Compound, Theory, Remark, Barrier height Φ_Bn [eV], Barrier height Φ_Bp [eV]
P63/mcm Zr5Si3(0001) on P63mc CdS(10-10), r²SCAN+rVV10 with HSE06 band edges, this method failed a lab check: a barrier's change between two metals on one substrate, 0.0253, 2.17